{"compound": "tetragonal AlMoV2", "space_group": "No. 123", "method": "r²SCAN", "Néel point [K]": 646, "mean-field estimate of the ordering temperature [K]": 798, "Θ_CW [K]": 400, "energy width of the spin-wave spectrum [meV]": 515, "highest magnon speed [km s⁻¹]": 74}
{"compound": "KCaVCl6", "space_group": "P-31c", "method": "r²SCAN+U+rVV10", "magnetic moment per atom [μB/atom]": 0.22}
{"compound": "trigonal NbMgTeO6", "space_group": "No. 163", "method": "r²SCAN", "current spin polarization [%]": -43}
{"compound": "orthorhombic UCuLiS4", "space_group": "No. 44", "method": "r²SCAN", "cell volume per atom [Å3/atom]": 20.8}
{"compound": "orthorhombic In2MgBr3Cl", "space_group": "No. 71", "method": "r²SCAN+rVV10", "conduction-band effective mass [m_e]": 0.49}
{"compound": "tetragonal SnTiHf", "space_group": "No. 129", "method": "r²SCAN", "theoretical band gap with SOC [eV]": 0.00}
{"compound": "skutterudite Ru4LaSb12", "method": "r²SCAN", "Sb 5s orbital occupancy per atom": 1.6, "Sb 5s-band center vs. E_F (occupied states) [eV]": -9.05, "Sb 5p orbital occupancy per atom": 3.2, "Sb 5p-band center vs. E_F (occupied states) [eV]": -2.77}
{"compound": "orthorhombic PtCo2", "space_group": "No. 63", "method": "r²SCAN", "relative change in magnetic moment per unit volumetric strain, (dM/M)/(dV/V)": 0.46, "bulk modulus (K) [GPa]": 230}
{"compound": "monoclinic Au4Ba3As4", "space_group": "No. 12", "method": "r²SCAN+rVV10", "average partial charge on barium by Bader partitioning [e]": 1.35, "average partial charge on gold by Bader partitioning [e]": -0.52, "average partial charge on arsenic by Bader partitioning [e]": -0.48}
{"compound": "hexagonal IrSc3Y3Te2", "space_group": "No. 189", "method": "r²SCAN", "N(E_F) [per eV per atom]": 0.76}
{"compound": "hexagonal Au2Pd3Ac", "space_group": "No. 191", "method": "r²SCAN", "color coordinate L*": 80, "CIELAB a* (+ red, − green)": 0.00, "color parameter b*": 3, "colour coordinate C* (CIELAB)": 3}
{"compound": "tetragonal Ga3RhNi4Y2", "space_group": "No. 115", "method": "r²SCAN", "cell volume per atom [Å3/atom]": 15.7}
{"compound": "monoclinic Hf2As2O12S", "space_group": "No. 9", "method": "r²SCAN shifted to the HSE06 gap", "photon energy hν at the 1 per micron onset of direct absorption [eV]": 7.08, "theoretical excess of the optical onset over the energy gap [eV]": 0.22, "photon energy hν at the 10 per micron onset of direct absorption [eV]": 7.34, "direct contribution to the absorption coefficient at 589 nm [per μm]": 0.00, "ideal solar cell efficiency for a 0.5 μm thick absorber with direct absorption only [%]": 0.0}
{"compound": "HfFeNi4", "space_group": "F-43m", "method": "r²SCAN", "density of states at the Fermi level with spin-orbit coupling [per eV per atom]": 0.44, "atomization energy per atom with SOC [eV per atom]": 5.10}
{"compound": "orthorhombic Ir2RhMg3Y2La", "space_group": "No. 38", "method": "r²SCAN", "absorption cross section per unit volume of a small sphere in water from 400 to 700 nm [μm²/μm³]": 15, "absorption cross section per unit volume of a small sphere in water from 700 to 1350 nm [μm²/μm³]": 4.7}
{"compound": "rhombohedral Ir3SrSi7", "space_group": "No. 167", "method": "r²SCAN", "Ir 5d orbital occupancy per atom": 8.1, "Ir 5d-band center vs. E_F (occupied states) [eV]": -3.51, "Si 3p orbital occupancy per atom": 2.7, "Si 3p-band center vs. E_F (occupied states) [eV]": -4.38}
{"compound": "orthorhombic magnesium zirconium molybdate", "space_group": "No. 33", "method": "r²SCAN + SOC", "bandgap (r2SCAN, SOC included) [eV]": 3.92}
{"compound": "orthorhombic Co5V3", "space_group": "No. 65", "method": "r²SCAN", "stiffness coefficient c44 [GPa]": 75.8, "stiffness coefficient c55 [GPa]": 116, "stiffness coefficient c66 [GPa]": 137}
{"compound": "Y3CS2", "space_group": "C2/m", "method": "r²SCAN", "width of the hyperbolic region [eV]": 0.00, "mean imaginary part of the interband dielectric function from 800 to 2500 nm": 1.1}
{"compound": "triclinic iodine trioxide", "space_group": "No. 2", "method": "r²SCAN+rVV10 shifted to the HSE06 gap", "refractive index extrapolated to infinite wavelength": 2.18, "electronic dielectric constant": 4.77, "refractive index n (λ = 589 nm)": 2.28, "birefringence Δn at long wavelengths": 0.322, "optical birefringence at 589 nm": 0.390, "Abbe number": 15}
{"compound": "K3Ir2H9", "space_group": "P63/mmc", "method": "r²SCAN", "atomization energy per atom with SOC [eV per atom]": 3.00}
{"compound": "SnSbO4", "space_group": "Cmmm", "system": "119Sn Mössbauer spectrum", "method": "r²SCAN", "Sn IS vs. CaSnO3 or SnO2 [mm/s]": 0.23, "Sn quadrupole splitting [mm/s]": -0.59, "principal EFG component V_zz at the Sn site [×10²¹ V/m²]": 6.69, "EFG asymmetry parameter η at the Sn site": 0.64}
{"compound": "triclinic C22H24N4NiO8", "space_group": "No. 2", "method": "r²SCAN+rVV10", "G [GPa]": 8.6, "Young modulus [GPa]": 22.8, "Poisson's ratio σ": 0.33, "mass per unit volume [g/cm^3]": 1.63, "bulk modulus (K) [GPa]": 17.7, "elastic anisotropy index Aᵁ": 7.5}
{"compound": "tetragonal Ru5Ti2SiB2", "space_group": "No. 127", "method": "r²SCAN", "optical reflectivity R at 450 nm [%]": 52, "optical reflectivity R at 550 nm [%]": 53, "optical reflectivity R at 633 nm [%]": 55, "optical reflectivity R at 650 nm [%]": 55}
{"compound": "orthorhombic MoW2Nb3", "space_group": "No. 65", "method": "r²SCAN", "average partial charge on niobium by Bader partitioning [e]": 0.65, "average partial charge on tungsten by Bader partitioning [e]": -0.73, "average partial charge on molybdenum by Bader partitioning [e]": -0.48}
{"compound": "hexagonal Al2Pd4ZrHf", "space_group": "No. 187", "method": "r²SCAN", "average partial charge on hafnium by Bader partitioning [e]": 1.82, "average partial charge on zirconium by Bader partitioning [e]": 1.78, "average partial charge on palladium by Bader partitioning [e]": -1.72, "average partial charge on aluminum by Bader partitioning [e]": 1.64}
{"compound": "orthorhombic Ni2Ca3As3", "space_group": "No. 63", "method": "r²SCAN", "resistivity–mean free path product along the worst axis [×10⁻¹⁶ Ω m²]": 43.9}
{"compound": "Pt4Au5", "space_group": "I4/mmm", "method": "r²SCAN", "bare plasma frequency ω_pl [eV]": 6.01, "rms band velocity at the Fermi level [×10⁵ m/s]": 5.97, "ρ_0λ product [×10⁻¹⁶ Ω m²]": 9.08, "lowest free-carrier plasma energy [eV]": 5.73, "highest plasma frequency ω_p in any direction [eV]": 6.54, "product of resistivity and electron mean free path along the most favourable axis [×10⁻¹⁶ Ω m²]": 7.42}
{"compound": "orthorhombic WSc2C3", "space_group": "No. 55", "method": "r²SCAN", "absorption cross section per unit volume of a small sphere in water from 400 to 700 nm [μm²/μm³]": 16, "absorption cross section per unit volume of a small sphere in water from 700 to 1350 nm [μm²/μm³]": 6.7}
{"compound": "monophosphate tungsten bronze W5O19P2", "space_group": "No. 14", "method": "r²SCAN+U", "theoretical band gap [eV]": 0.00}
{"compound": "orthorhombic Al2Po3", "space_group": "No. 44", "method": "r²SCAN + SOC", "valence-band spin splitting [meV]": 60, "SOC-induced conduction-band spin splitting [meV]": 130, "conduction-band spin-splitting coefficient α [eV Å]": 2.6}
{"compound": "monoclinic In2Au2Ba", "space_group": "No. 12", "method": "r²SCAN", "resistivity–mean free path product along the worst axis [×10⁻¹⁶ Ω m²]": 19.8}